First-principles data

[LAK + defect scattering theory] dipalladium silicide (Pd2Si) in No. 189, point defect V_Pd, crystallographic position 3f, occupied by Pd in the ideal crystal (remark: not checked against measurements; the crystal distorts easily, so it may depend on the cell; may depend on the cell's size): average residual resistivity per at.% over crystal directions, dilute limit = 12.0 μΩ cm per at.%
[RPBE + defect scattering theory] hafnium disilicide (HfSi2) in No. 63, point defect N_i (remark: not checked against measurements): average residual resistivity per at.% over crystal directions, dilute limit = 39.7 μΩ cm per at.%
[PBEsol + defect scattering theory] copper dialuminide (CuAl2) in No. 140, point defect V_Cu (remark: not checked against measurements): average residual resistivity per at.% over crystal directions, dilute limit = 2.18 μΩ cm per at.%
[PBEsol + defect scattering theory] aluminium (Al) in No. 225, point defect Cd_Al: Δρ_0/c in the dilute limit = 0.545 μΩ cm per at.%
[LAK + defect scattering theory] metallic silver (Ag) in No. 225, point defect Ga_Ag: Δρ_0/c in the dilute limit = 3.28 μΩ cm per at.%
[r2SCAN + defect scattering theory] titanium trialuminide (Al3Ti) in No. 139, point defect Ti_Al, 4d Wyckoff site of Al, TiAl3 structure type, Pearson symbol tI8 (remark: not checked against measurements): average residual resistivity per at.% over crystal directions, dilute limit = 27.3 μΩ cm per at.%, a-axis residual resistivity per atomic percent in the dilute limit = 26.6 μΩ cm per at.%, specific residual resistivity along the c axis (dilute limit) = 28.6 μΩ cm per at.%
[PBEsol + defect scattering theory] Ru2Si in Pnma, interstitial O (remark: not checked against measurements): average residual resistivity per at.% over crystal directions, dilute limit = 33.6 μΩ cm per at.%
[PBEsol + defect scattering theory] nickel monosilicide (NiSi) in No. 62, point defect Ga_Si (remark: not checked against measurements): average residual resistivity per at.% over crystal directions, dilute limit = 1.12 μΩ cm per at.%
[PBEsol + defect scattering theory] Al5W in No. 182, point defect W_Al, Al site, Wyckoff position 6g (remark: not checked against measurements; only the initial slope, as a whole at.% may add far less): average residual resistivity per at.% over crystal directions, dilute limit = 86.0 μΩ cm per at.%
[r2SCAN + defect scattering theory] niobium disilicide (NbSi2) in No. 180, point defect Pt_Nb (remark: not checked against measurements): average residual resistivity per at.% over crystal directions, dilute limit = 80.5 μΩ cm per at.%, a-axis residual resistivity per atomic percent in the dilute limit = 91.1 μΩ cm per at.%, specific residual resistivity along the c axis (dilute limit) = 59.3 μΩ cm per at.%
[RPBE + defect scattering theory] CoSi2 in Fm-3m, Zn on Co's site (remark: not checked against measurements): Δρ_0/c in the dilute limit = 2.83 μΩ cm per at.%
[RPBE + defect scattering theory] platinum monosilicide (PtSi) in No. 62, point defect H_i (remark: not checked against measurements; the crystal distorts easily, so it may depend on the cell; may depend on the cell's size; may not be converged with the cell's size): average residual resistivity per at.% over crystal directions, dilute limit = 17.7 μΩ cm per at.%
[r2SCAN + defect scattering theory] copper (Cu) in No. 225, point defect H_i: Δρ_0/c in the dilute limit = 1.36 μΩ cm per at.%
[r2SCAN + defect scattering theory] moly disilicide (MoSi2) in No. 139, point defect In_Si (remark: not checked against measurements; only the initial slope, as a whole at.% may add far less; may not be converged with the cell's size): average residual resistivity per at.% over crystal directions, dilute limit = 15.6 μΩ cm per at.%, a-axis residual resistivity per atomic percent in the dilute limit = 16.2 μΩ cm per at.%, specific residual resistivity along the c axis (dilute limit) = 14.2 μΩ cm per at.%
[r2SCAN + defect scattering theory] elemental tantalum (Ta) in No. 229, substitutional Cl (Cl_Ta) in the off-centre configuration: Δρ_0/c in the dilute limit = 7.27 μΩ cm per at.%
[PBEsol + defect scattering theory] pentatungsten trisilicide (W5Si3) in No. 140, point defect V_Si, 4a sublattice of Si (remark: not checked against measurements; spin-orbit coupling would change it): average residual resistivity per at.% over crystal directions, dilute limit = 16.1 μΩ cm per at.%